Relaxed structures from a DFT study of these cases:
- tricarbonyl(trimethylenemethane)ruthenium adsorbed on a full inhibitor layer of hexafluoroacetylacetone (enol) (bound by Hhfac → C5HO2F6* + ½ H2; 2.5 per nm²) on bare Ru(0001)
- the reaction Ru(tmm)(CO)3 → C7H5O3Ru* + H* (by C-H scission; Ru(tmm)(CO)3 = tricarbonyl(trimethylenemethane)ruthenium) at a full inhibitor layer of hexafluoroacetylacetone (enol) (bound by Hhfac → C5HO2F6* + ½ H2; 2.5 per nm²) on bare Ru(0001)
- the reaction [C5HF6O2]* + Ru(tmm)(CO)3 → [C5HF6O2]Ru(tmm)(CO)2* + CO (Ru(tmm)(CO)3 = tricarbonyl(trimethylenemethane)ruthenium) at a full inhibitor layer of hexafluoroacetylacetone (enol) (bound by Hhfac → C5HO2F6* + ½ H2; 2.5 per nm²) on bare Ru(0001)
- tricarbonyl(trimethylenemethane)ruthenium adsorbed on a full inhibitor layer of hexafluoroacetylacetone (enol) (bound by Hhfac → C5HO2F6* + ½ H2; 2.5 per nm²), less one molecule per cell, on bare Ru(0001)
- the reaction [C5HF6O2]* + Ru(tmm)(CO)3 → [C5HF6O2]Ru(tmm)(CO)2* + CO (Ru(tmm)(CO)3 = tricarbonyl(trimethylenemethane)ruthenium) at a full inhibitor layer of hexafluoroacetylacetone (enol) (bound by Hhfac → C5HO2F6* + ½ H2; 2.5 per nm²), less one molecule per cell, on bare Ru(0001)
- the reaction Ru(tmm)(CO)3 → Ru(tmm)(CO)3* (between the inhibitors; Ru(tmm)(CO)3 = tricarbonyl(trimethylenemethane)ruthenium) at a full inhibitor layer of hexafluoroacetylacetone (enol) (bound by Hhfac → C5HO2F6* + ½ H2; 2.5 per nm²), less one molecule per cell, on bare Ru(0001)
- the reaction Ru(tmm)(CO)3 → C7H5O3Ru* + H* (by C-H scission; Ru(tmm)(CO)3 = tricarbonyl(trimethylenemethane)ruthenium) at a full inhibitor layer of hexafluoroacetylacetone (enol) (bound by Hhfac → C5HO2F6* + ½ H2; 2.5 per nm²), less one molecule per cell, on bare Ru(0001)

They can include metastable forms and reference structures, such as a clean host or a free molecule. Learned potentials proposed many of the starting structures, and made any amorphous part.

A slab (C22F18H9O9Ru101), relaxed in r2SCAN+rVV10 with the first 50 atoms held:
159
Lattice="13.485 0 0 -6.7425 11.6784 0 0 0 27.5" pbc="T T F"
Ru 0 1.557 6
Ru 2.697 1.557 6
Ru 5.394 1.557 6
Ru 8.091 1.557 6
Ru 10.788 1.557 6
Ru -1.349 3.893 6
Ru 1.348 3.893 6
Ru 4.045 3.893 6
Ru 6.742 3.893 6
Ru 9.439 3.893 6
Ru -2.697 6.229 6
Ru 0 6.229 6
Ru 2.697 6.229 6
Ru 5.394 6.229 6
Ru 8.091 6.229 6
Ru -4.046 8.564 6
Ru -1.349 8.564 6
Ru 1.348 8.564 6
Ru 4.045 8.564 6
Ru 6.742 8.564 6
Ru -5.394 10.9 6
Ru -2.697 10.9 6
Ru 0 10.9 6
Ru 2.697 10.9 6
Ru 5.394 10.9 6
Ru 1.348 0.779 8.126
Ru 4.045 0.779 8.126
Ru 6.742 0.779 8.126
Ru 9.439 0.779 8.126
Ru 12.136 0.779 8.126
Ru 0 3.114 8.126
Ru 2.697 3.114 8.126
Ru 5.394 3.114 8.126
Ru 8.091 3.114 8.126
Ru 10.788 3.114 8.126
Ru -1.349 5.45 8.126
Ru 1.348 5.45 8.126
Ru 4.045 5.45 8.126
Ru 6.742 5.45 8.126
Ru 9.439 5.45 8.126
Ru -2.697 7.786 8.126
Ru 0 7.786 8.126
Ru 2.697 7.786 8.126
Ru 5.394 7.786 8.126
Ru 8.091 7.786 8.126
Ru -4.046 10.121 8.126
Ru -1.349 10.121 8.126
Ru 1.348 10.121 8.126
Ru 4.045 10.121 8.126
Ru 6.742 10.121 8.126
Ru -0.014 1.56 10.244
Ru 1.354 3.868 10.234
Ru 6.736 3.859 10.226
Ru -0.018 6.246 10.227
Ru 2.713 6.24 10.223
Ru 5.398 6.232 10.221
Ru 8.1 6.237 10.231
Ru 1.339 8.56 10.242
Ru -5.401 10.893 10.244
Ru 5.379 1.543 10.283
Ru 2.712 1.567 10.263
Ru 8.092 1.552 10.252
Ru 10.778 1.556 10.259
Ru -1.348 3.892 10.251
Ru 4.046 3.899 10.262
Ru 9.436 3.894 10.253
Ru -2.695 6.235 10.256
Ru -4.054 8.549 10.252
Ru -1.34 8.561 10.269
Ru 4.057 8.579 10.256
Ru 6.756 8.584 10.293
Ru -2.703 10.908 10.254
Ru -0.014 10.905 10.264
Ru 2.688 10.906 10.255
Ru 5.398 10.908 10.263
Ru 1.363 5.449 12.22
Ru 6.754 5.405 12.228
Ru 1.378 0.812 12.302
Ru 6.751 0.792 12.302
Ru 9.396 0.781 12.28
Ru 12.135 0.791 12.305
Ru 2.711 3.15 12.31
Ru 5.388 3.083 12.309
Ru 8.067 3.085 12.278
Ru 10.754 3.096 12.32
Ru 0.004 3.174 12.334
Ru -1.315 5.406 12.293
Ru 9.439 5.438 12.289
Ru 4.093 5.502 12.324
Ru -2.68 7.79 12.295
Ru 2.677 7.807 12.282
Ru 5.375 7.765 12.3
Ru -4.021 10.14 12.274
Ru -1.334 10.125 12.285
Ru 4.034 10.131 12.288
Ru 1.321 10.164 12.292
Ru 4.02 0.699 12.384
Ru 8.094 7.712 12.445
Ru 6.718 10.15 12.441
Ru 0.008 7.793 12.464
O -0.358 4.559 14.039
O 5.034 6.52 14.012
O -3.723 11.15 14.048
C 0.727 5.437 14.228
C 6.295 5.917 14.205
C 1.775 0.09 14.286
O 12.284 0.65 14.312
O 9.344 5.572 14.302
O 2.391 7.947 14.256
C -6.068 10.768 14.438
O 10.725 3.102 14.518
C 8.73 6.713 14.549
C 0.238 6.821 14.467
C 7.34 6.948 14.495
C 1.076 7.97 14.463
C 6.045 11.115 14.486
F 2.395 3.801 14.736
F -2.718 7.927 14.722
F 3.855 10.253 14.69
F 5.24 3.861 14.825
F 1.186 10.318 14.781
H -0.704 6.904 15.002
H 6.994 7.821 15.029
H 7.679 9.857 14.956
C 6.157 4.8 15.225
C 1.693 4.869 15.253
C 0.689 9.156 15.327
C 5.081 10.281 15.31
F 7.305 4.139 15.427
C -3.87 7.6 15.408
C 1.942 0.931 15.541
F 5.434 9.019 15.53
F -0.625 9.334 15.477
F 3.118 1.57 15.565
F 0.955 1.818 15.698
C 10.761 3.315 15.657
F 2.603 5.743 15.665
F -4.408 8.743 15.82
F 1.063 4.394 16.336
F 5.725 5.249 16.408
F -3.457 6.943 16.492
F 1.236 9.059 16.54
F 4.869 10.849 16.502
F 1.922 0.133 16.642
H 12.505 1.298 17.145
H 10.074 0.813 17.34
Ru 10.829 3.557 17.529
C -1.532 5.11 17.548
O -0.879 6.048 17.592
C 9.195 4.526 17.798
C -1.09 2.01 17.949
O 8.23 5.09 18.031
C 10.028 1.551 18.128
H -0.173 2.425 18.349
H 9.097 1.607 18.679
C 11.237 1.946 18.783
C 11.093 3.038 19.696
H -1.503 3.469 20.138
H 10.183 3.117 20.278

A slab (C22F18H9O9Ru101), relaxed in r2SCAN+rVV10 with the first 50 atoms held:
159
Lattice="13.485 0 0 -6.7425 11.6784 0 0 0 27.5" pbc="T T F"
Ru 0 1.557 6
Ru 2.697 1.557 6
Ru 5.394 1.557 6
Ru 8.091 1.557 6
Ru 10.788 1.557 6
Ru -1.349 3.893 6
Ru 1.348 3.893 6
Ru 4.045 3.893 6
Ru 6.742 3.893 6
Ru 9.439 3.893 6
Ru -2.697 6.229 6
Ru 0 6.229 6
Ru 2.697 6.229 6
Ru 5.394 6.229 6
Ru 8.091 6.229 6
Ru -4.046 8.564 6
Ru -1.349 8.564 6
Ru 1.348 8.564 6
Ru 4.045 8.564 6
Ru 6.742 8.564 6
Ru -5.394 10.9 6
Ru -2.697 10.9 6
Ru 0 10.9 6
Ru 2.697 10.9 6
Ru 5.394 10.9 6
Ru 1.348 0.779 8.126
Ru 4.045 0.779 8.126
Ru 6.742 0.779 8.126
Ru 9.439 0.779 8.126
Ru 12.136 0.779 8.126
Ru 0 3.114 8.126
Ru 2.697 3.114 8.126
Ru 5.394 3.114 8.126
Ru 8.091 3.114 8.126
Ru 10.788 3.114 8.126
Ru -1.349 5.45 8.126
Ru 1.348 5.45 8.126
Ru 4.045 5.45 8.126
Ru 6.742 5.45 8.126
Ru 9.439 5.45 8.126
Ru -2.697 7.786 8.126
Ru 0 7.786 8.126
Ru 2.697 7.786 8.126
Ru 5.394 7.786 8.126
Ru 8.091 7.786 8.126
Ru -4.046 10.121 8.126
Ru -1.349 10.121 8.126
Ru 1.348 10.121 8.126
Ru 4.045 10.121 8.126
Ru 6.742 10.121 8.126
Ru 8.097 1.538 10.236
Ru -0.013 1.559 10.25
Ru -1.36 3.895 10.22
Ru 1.359 3.889 10.242
Ru 6.731 3.867 10.237
Ru 9.455 3.878 10.247
Ru -2.695 6.221 10.236
Ru 5.395 6.226 10.224
Ru 8.083 6.235 10.226
Ru -4.065 8.545 10.234
Ru -1.359 8.573 10.233
Ru 1.33 8.577 10.246
Ru 4.053 8.573 10.243
Ru -5.402 10.896 10.243
Ru -2.7 10.909 10.237
Ru -0.003 10.898 10.25
Ru 5.389 1.547 10.27
Ru 2.706 1.569 10.258
Ru 10.791 1.584 10.274
Ru 4.052 3.884 10.27
Ru -0.004 6.23 10.256
Ru 2.704 6.214 10.259
Ru 6.75 8.586 10.285
Ru 2.689 10.9 10.254
Ru 5.404 10.895 10.261
Ru 2.697 7.802 12.243
Ru -4.009 10.127 12.239
Ru 9.469 0.727 12.303
Ru 12.157 0.739 12.341
Ru 1.396 0.78 12.345
Ru 6.745 0.774 12.287
Ru -0.011 3.098 12.329
Ru 2.715 3.145 12.327
Ru 5.394 3.056 12.302
Ru 8.105 3.066 12.304
Ru 6.73 5.412 12.25
Ru -1.377 5.503 12.293
Ru 1.358 5.464 12.296
Ru 4.094 5.491 12.32
Ru 9.407 5.478 12.256
Ru -2.709 7.789 12.264
Ru -0.006 7.761 12.298
Ru 5.36 7.766 12.288
Ru -1.35 10.129 12.267
Ru 4.057 10.107 12.27
Ru 4.043 0.711 12.353
Ru 8.081 7.735 12.436
Ru 1.353 10.066 12.411
Ru 6.728 10.125 12.5
Ru 10.713 3.148 12.616
O 4.914 6.554 13.998
O -3.546 11.144 13.954
C 0.946 2.841 14.08
C -1.551 4.235 14.085
H 8.155 2.818 14.155
O 9.221 5.709 14.221
C 6.188 5.964 14.215
C 1.961 0.027 14.336
C 9.285 3.059 14.268
O 1.939 9.462 14.318
O 12.422 0.395 14.365
C 9.52 0.615 14.433
O -1.526 5.427 14.413
O 1.534 5.742 14.383
C 0.227 7.754 14.409
C -5.828 10.648 14.424
H 8.44 0.539 14.545
O 2.059 3.142 14.455
C 8.605 6.832 14.533
C 7.208 7.029 14.459
C 0.676 9.152 14.454
C 6.262 10.872 14.559
Ru -0.966 2.57 14.756
H 9.336 3.976 14.835
F -1.463 10.085 14.846
C 9.918 1.922 14.897
H -0.758 7.62 14.861
F -2.866 7.996 14.945
H -5.476 9.734 14.879
H 3.252 11.45 14.914
F 5.289 3.869 14.957
C 1.116 6.726 14.988
H 6.834 7.893 14.985
F 4.425 9.418 15.102
C 6.027 4.951 15.338
C -0.201 10.047 15.336
F 0.205 11.311 15.452
C -4.005 7.541 15.551
C 5.482 10.083 15.614
C 2.306 0.567 15.736
F 3.368 1.376 15.739
F 7.203 4.483 15.781
C 10.77 2.158 16.017
F -4.56 8.571 16.182
C -0.359 3.312 16.348
F 6.227 9.19 16.282
F 1.289 1.175 16.362
F 5.39 5.486 16.389
F -3.61 6.673 16.489
C 1.52 6.823 16.476
F 4.994 10.92 16.545
F -4.105 11.19 16.52
H 11.008 1.297 16.627
H 10.539 3.059 16.578
F -0.28 9.542 16.572
F 2.181 7.97 16.694
F 2.291 5.812 16.841
F 0.414 6.828 17.233
O -0.02 3.873 17.288

A slab (C22F18H9O9Ru101), relaxed in r2SCAN+rVV10 with the first 50 atoms held:
159
Lattice="13.485 0 0 -6.7425 11.6784 0 0 0 27.5" pbc="T T F"
Ru 0 1.557 6
Ru 2.697 1.557 6
Ru 5.394 1.557 6
Ru 8.091 1.557 6
Ru 10.788 1.557 6
Ru -1.349 3.893 6
Ru 1.348 3.893 6
Ru 4.045 3.893 6
Ru 6.742 3.893 6
Ru 9.439 3.893 6
Ru -2.697 6.229 6
Ru 0 6.229 6
Ru 2.697 6.229 6
Ru 5.394 6.229 6
Ru 8.091 6.229 6
Ru -4.046 8.564 6
Ru -1.349 8.564 6
Ru 1.348 8.564 6
Ru 4.045 8.564 6
Ru 6.742 8.564 6
Ru -5.394 10.9 6
Ru -2.697 10.9 6
Ru 0 10.9 6
Ru 2.697 10.9 6
Ru 5.394 10.9 6
Ru 1.348 0.779 8.126
Ru 4.045 0.779 8.126
Ru 6.742 0.779 8.126
Ru 9.439 0.779 8.126
Ru 12.136 0.779 8.126
Ru 0 3.114 8.126
Ru 2.697 3.114 8.126
Ru 5.394 3.114 8.126
Ru 8.091 3.114 8.126
Ru 10.788 3.114 8.126
Ru -1.349 5.45 8.126
Ru 1.348 5.45 8.126
Ru 4.045 5.45 8.126
Ru 6.742 5.45 8.126
Ru 9.439 5.45 8.126
Ru -2.697 7.786 8.126
Ru 0 7.786 8.126
Ru 2.697 7.786 8.126
Ru 5.394 7.786 8.126
Ru 8.091 7.786 8.126
Ru -4.046 10.121 8.126
Ru -1.349 10.121 8.126
Ru 1.348 10.121 8.126
Ru 4.045 10.121 8.126
Ru 6.742 10.121 8.126
Ru 8.083 1.564 10.214
Ru 10.796 1.556 10.247
Ru -1.336 3.891 10.229
Ru 1.354 3.872 10.24
Ru 6.739 3.863 10.233
Ru 9.425 3.891 10.245
Ru 2.723 6.238 10.23
Ru 5.4 6.229 10.233
Ru 8.089 6.227 10.24
Ru -0.012 6.253 10.226
Ru -2.711 10.895 10.226
Ru 2.694 10.902 10.247
Ru 0.004 1.56 10.257
Ru 2.686 1.562 10.27
Ru 5.404 1.56 10.259
Ru 4.045 3.901 10.268
Ru -2.709 6.231 10.26
Ru -1.347 8.545 10.266
Ru -4.043 8.561 10.252
Ru 1.335 8.552 10.255
Ru 4.056 8.578 10.26
Ru 6.754 8.574 10.265
Ru -5.401 10.899 10.253
Ru 0.009 10.909 10.273
Ru 5.399 10.908 10.259
Ru 1.359 5.442 12.219
Ru 4.061 0.797 12.269
Ru 9.45 0.758 12.327
Ru 12.148 0.792 12.331
Ru 2.706 3.134 12.314
Ru 5.386 3.12 12.303
Ru 10.804 3.134 12.276
Ru -0.014 3.164 12.328
Ru -1.317 5.408 12.273
Ru 6.744 5.42 12.276
Ru 4.099 5.493 12.343
Ru 9.417 5.455 12.296
Ru -2.688 7.772 12.304
Ru 2.677 7.785 12.316
Ru 5.373 7.781 12.29
Ru -4.055 10.148 12.291
Ru -1.344 10.107 12.277
Ru 1.325 10.11 12.289
Ru 4.043 10.111 12.297
Ru 6.721 10.144 12.35
Ru 6.64 0.723 12.41
Ru 1.37 0.769 12.36
Ru 8.043 3.048 12.42
Ru 0.004 7.739 12.392
Ru 8.091 7.734 12.415
C 9.321 2.768 13.967
O -0.426 4.592 14.024
O 5.049 6.681 14.007
C 2.719 11.452 14.047
C -1.34 11.619 14.024
H 4.395 0.399 14.215
C 0.714 5.374 14.194
C 6.31 6.087 14.243
H -1.546 10.494 14.151
O -4.133 10.583 14.208
O 9.315 5.683 14.292
C -5.162 11.484 14.323
O 10.382 3.221 14.377
O 2.498 7.898 14.432
O 3.302 10.446 14.405
O 12.072 0.686 14.464
C 0.352 6.834 14.47
C 7.362 7.124 14.481
C 7.018 10.674 14.461
Ru 8.17 1.19 14.64
C 8.74 6.828 14.578
F 2.113 3.509 14.709
F -2.728 8.092 14.814
C 1.434 7.619 15.011
H 7.019 7.993 15.033
C 5.878 11.371 14.979
H -0.553 6.886 15.079
H 7.244 9.792 15.056
H 0.63 10.166 15.125
C 6.239 0.296 15.19
F 5.104 4.306 15.23
C 1.619 4.692 15.208
H 5.573 2.33 15.312
C 6.122 5.174 15.437
F 3.037 1.318 15.487
F 2.692 5.418 15.53
C -3.844 7.643 15.499
C 1.883 0.62 15.587
C 0.52 11.112 15.64
C 6.234 1.595 15.742
F 7.216 4.465 15.743
F 0.908 1.484 15.899
F -4.421 8.693 16.063
C 8.966 1.694 16.293
F 0.979 4.372 16.334
F 5.109 9.53 16.258
C 5.332 10.853 16.333
F 5.792 5.883 16.535
F -3.369 6.863 16.471
C 1.326 8.055 16.495
F -4.693 11.482 16.644
H 0.818 11.118 16.679
F 4.212 11.459 16.712
H 6.471 1.729 16.79
F 0.087 8.51 16.767
F 2.208 8.999 16.809
O 9.398 2.073 17.278
F 1.537 7.004 17.294
F 6.245 11.051 17.294

A slab (C22F18H9O9Ru101), relaxed in r2SCAN+rVV10 with the first 50 atoms held:
159
Lattice="13.485 0 0 -6.7425 11.6784 0 0 0 27.5" pbc="T T F"
Ru 0 1.557 6
Ru 2.697 1.557 6
Ru 5.394 1.557 6
Ru 8.091 1.557 6
Ru 10.788 1.557 6
Ru -1.349 3.893 6
Ru 1.348 3.893 6
Ru 4.045 3.893 6
Ru 6.742 3.893 6
Ru 9.439 3.893 6
Ru -2.697 6.229 6
Ru 0 6.229 6
Ru 2.697 6.229 6
Ru 5.394 6.229 6
Ru 8.091 6.229 6
Ru -4.046 8.564 6
Ru -1.349 8.564 6
Ru 1.348 8.564 6
Ru 4.045 8.564 6
Ru 6.742 8.564 6
Ru -5.394 10.9 6
Ru -2.697 10.9 6
Ru 0 10.9 6
Ru 2.697 10.9 6
Ru 5.394 10.9 6
Ru 1.348 0.779 8.126
Ru 4.045 0.779 8.126
Ru 6.742 0.779 8.126
Ru 9.439 0.779 8.126
Ru 12.136 0.779 8.126
Ru 0 3.114 8.126
Ru 2.697 3.114 8.126
Ru 5.394 3.114 8.126
Ru 8.091 3.114 8.126
Ru 10.788 3.114 8.126
Ru -1.349 5.45 8.126
Ru 1.348 5.45 8.126
Ru 4.045 5.45 8.126
Ru 6.742 5.45 8.126
Ru 9.439 5.45 8.126
Ru -2.697 7.786 8.126
Ru 0 7.786 8.126
Ru 2.697 7.786 8.126
Ru 5.394 7.786 8.126
Ru 8.091 7.786 8.126
Ru -4.046 10.121 8.126
Ru -1.349 10.121 8.126
Ru 1.348 10.121 8.126
Ru 4.045 10.121 8.126
Ru 6.742 10.121 8.126
Ru -0.011 1.55 10.242
Ru 10.778 1.556 10.246
Ru -1.338 3.887 10.233
Ru 1.358 3.87 10.234
Ru 6.736 3.863 10.227
Ru 9.428 3.896 10.24
Ru -2.701 6.23 10.242
Ru -0.01 6.247 10.222
Ru 2.729 6.236 10.226
Ru 5.406 6.227 10.23
Ru 8.09 6.228 10.234
Ru 1.34 8.548 10.247
Ru -4.046 8.554 10.235
Ru -5.396 10.893 10.243
Ru -2.703 10.903 10.237
Ru -0.019 10.902 10.221
Ru 5.388 1.539 10.29
Ru 8.101 1.548 10.27
Ru 2.704 1.568 10.256
Ru 4.056 3.897 10.273
Ru -1.35 8.56 10.257
Ru 4.052 8.582 10.257
Ru 6.757 8.586 10.275
Ru 2.7 10.902 10.267
Ru 5.397 10.903 10.255
Ru 1.374 5.435 12.209
Ru 1.363 0.809 12.306
Ru 9.435 0.754 12.33
Ru 12.131 0.78 12.306
Ru 2.727 3.14 12.309
Ru 5.387 3.078 12.308
Ru 10.795 3.132 12.274
Ru -0.013 3.155 12.312
Ru -1.318 5.407 12.277
Ru 6.758 5.414 12.268
Ru 4.102 5.492 12.341
Ru 9.435 5.472 12.281
Ru -2.708 7.778 12.299
Ru 2.687 7.803 12.321
Ru 5.377 7.785 12.277
Ru -4.003 10.132 12.288
Ru 1.347 10.112 12.28
Ru 4.033 10.126 12.294
Ru 3.971 0.727 12.359
Ru 6.765 0.786 12.381
Ru 8.046 3.065 12.446
Ru 0.032 7.689 12.411
Ru 8.106 7.744 12.41
Ru -1.361 10.132 12.368
Ru 6.703 10.135 12.426
H -1.303 8.601 13.314
C -0.078 10.89 13.748
C 9.27 2.891 14.021
O -0.378 4.574 14.018
O 5.051 6.636 13.972
H 0.807 10.1 13.981
O -3.743 11.225 14.049
C 0.765 5.347 14.188
C 6.32 6.075 14.231
C 1.729 0.094 14.315
O 12.276 0.565 14.294
O 9.359 5.702 14.283
O 10.377 3.318 14.351
C 7.383 7.117 14.439
O 2.553 7.898 14.443
C -6.066 10.716 14.402
C 0.418 6.806 14.468
C 6.037 11.027 14.467
H 5.041 1.311 14.617
F 2.181 3.487 14.641
C 8.761 6.829 14.571
Ru 8.054 1.513 14.943
H 7.721 9.813 14.914
F 3.836 10.313 14.904
C 1.504 7.576 15.024
H 7.069 7.988 14.992
H -0.48 6.855 15.087
F -2.63 7.811 15.141
C -0.152 11.528 15.065
F 5.448 4.061 15.21
C 1.686 4.657 15.179
C 5.778 0.978 15.336
C 6.155 5.194 15.449
F 5.383 8.894 15.423
C 5.124 10.197 15.359
F 2.766 5.378 15.499
C -3.887 7.595 15.596
C 1.817 0.81 15.662
C 9.73 1.198 15.758
F 2.961 1.497 15.814
H 1.62 10.537 15.801
F 0.786 1.621 15.895
F 7.349 4.845 15.945
F -4.379 8.779 15.969
C 0.882 11.296 16.01
F 1.072 4.309 16.306
H 5.566 1.231 16.368
F 5.501 5.843 16.43
O 10.615 1.189 16.472
C 1.374 7.974 16.51
C 7.688 2.408 16.558
F 5.147 10.652 16.612
F -3.775 6.842 16.697
F 0.224 8.653 16.702
F -4.925 11.566 16.661
F 2.391 8.727 16.927
H 0.703 11.501 17.058
F 1.32 6.884 17.28
O 7.517 2.776 17.625

A slab (C22F18H9O9Ru101), relaxed in r2SCAN+rVV10 with the first 50 atoms held:
159
Lattice="13.485 0 0 -6.7425 11.6784 0 0 0 27.5" pbc="T T F"
Ru 0 1.557 6
Ru 2.697 1.557 6
Ru 5.394 1.557 6
Ru 8.091 1.557 6
Ru 10.788 1.557 6
Ru -1.349 3.893 6
Ru 1.348 3.893 6
Ru 4.045 3.893 6
Ru 6.742 3.893 6
Ru 9.439 3.893 6
Ru -2.697 6.229 6
Ru 0 6.229 6
Ru 2.697 6.229 6
Ru 5.394 6.229 6
Ru 8.091 6.229 6
Ru -4.046 8.564 6
Ru -1.349 8.564 6
Ru 1.348 8.564 6
Ru 4.045 8.564 6
Ru 6.742 8.564 6
Ru -5.394 10.9 6
Ru -2.697 10.9 6
Ru 0 10.9 6
Ru 2.697 10.9 6
Ru 5.394 10.9 6
Ru 1.348 0.779 8.126
Ru 4.045 0.779 8.126
Ru 6.742 0.779 8.126
Ru 9.439 0.779 8.126
Ru 12.136 0.779 8.126
Ru 0 3.114 8.126
Ru 2.697 3.114 8.126
Ru 5.394 3.114 8.126
Ru 8.091 3.114 8.126
Ru 10.788 3.114 8.126
Ru -1.349 5.45 8.126
Ru 1.348 5.45 8.126
Ru 4.045 5.45 8.126
Ru 6.742 5.45 8.126
Ru 9.439 5.45 8.126
Ru -2.697 7.786 8.126
Ru 0 7.786 8.126
Ru 2.697 7.786 8.126
Ru 5.394 7.786 8.126
Ru 8.091 7.786 8.126
Ru -4.046 10.121 8.126
Ru -1.349 10.121 8.126
Ru 1.348 10.121 8.126
Ru 4.045 10.121 8.126
Ru 6.742 10.121 8.126
Ru 2.694 1.574 10.237
Ru 8.098 1.55 10.231
Ru -1.346 3.89 10.24
Ru 6.719 3.869 10.22
Ru 9.448 3.892 10.244
Ru -2.683 6.233 10.241
Ru 0.001 6.241 10.246
Ru 5.402 6.226 10.217
Ru 8.09 6.23 10.224
Ru -4.059 8.55 10.227
Ru -1.355 8.571 10.236
Ru -5.403 10.892 10.239
Ru -2.703 10.905 10.232
Ru 0.006 10.903 10.244
Ru 5.38 1.546 10.265
Ru -0.017 1.566 10.253
Ru 10.799 1.587 10.271
Ru 1.354 3.873 10.256
Ru 4.041 3.891 10.27
Ru 2.712 6.217 10.262
Ru 1.334 8.555 10.252
Ru 4.042 8.575 10.251
Ru 6.751 8.589 10.275
Ru 2.702 10.9 10.254
Ru 5.404 10.895 10.253
Ru 6.761 5.413 12.247
Ru -1.346 10.124 12.248
Ru 4.004 0.727 12.347
Ru 9.426 0.735 12.296
Ru 1.364 0.785 12.324
Ru 6.736 0.786 12.275
Ru 5.357 3.065 12.298
Ru 8.081 3.098 12.289
Ru -1.357 5.506 12.291
Ru 1.357 5.487 12.292
Ru 4.119 5.487 12.331
Ru 9.432 5.509 12.29
Ru -2.701 7.792 12.265
Ru 2.695 7.772 12.289
Ru 5.376 7.765 12.275
Ru 8.054 7.764 12.341
Ru -4.006 10.123 12.261
Ru 1.352 10.106 12.3
Ru 4.058 10.11 12.286
Ru 12.152 0.76 12.372
Ru 2.747 3.101 12.372
Ru -0.015 3.113 12.485
Ru 10.666 3.127 12.468
Ru -0.014 7.807 12.452
Ru 6.731 10.094 12.519
C 1.409 3.877 13.715
C -1.358 4.005 13.98
O 5.135 6.627 14.005
O -3.634 11.216 13.97
H 8.125 3.007 14.119
C 9.298 3.087 14.192
C 6.376 6.015 14.21
C 1.833 0.061 14.296
O 12.226 0.183 14.341
O 1.17 9.846 14.303
C 9.234 0.621 14.417
O -1.325 5.187 14.37
O 9.542 5.889 14.355
C 7.46 7.07 14.432
O 2.708 7.493 14.374
C 0.157 8.994 14.367
C -5.884 10.62 14.475
H 8.149 0.59 14.61
C 0.354 7.547 14.569
C 6.185 10.726 14.567
Ru 11.981 2.255 14.698
H 9.458 4.001 14.748
O 1.53 4.409 14.785
C 9.735 1.903 14.938
C 8.743 6.68 14.911
H 2.922 11.423 14.89
C 1.684 7.243 15.018
H 7.054 7.88 15.019
H -5.461 9.745 14.96
F -1.189 10.848 14.988
F 5.296 4.072 15.085
H -0.447 7.055 15.108
F -2.136 8.888 15.073
F 4.203 9.539 15.098
C -0.972 9.546 15.24
F 2.866 1.914 15.405
C 6.18 5.053 15.377
C 2.091 0.835 15.583
C 5.376 9.968 15.614
F 7.328 4.447 15.747
F 0.956 1.224 16.184
C 10.34 2.041 16.201
F 5.98 8.922 16.18
C -0.884 3.002 16.286
C 9.19 7.173 16.304
F -4.421 8.504 16.428
F 2.729 0.038 16.467
F 5.715 5.692 16.456
C 1.903 6.824 16.483
F -0.641 9.444 16.532
F 2.991 6.086 16.633
F -3.039 6.834 16.572
F 5.066 10.81 16.619
H 10.205 2.97 16.744
H 10.491 1.156 16.807
F 0.851 6.173 16.977
O -0.545 3.539 17.239
F 8.4 6.61 17.232
F 2.06 7.961 17.194
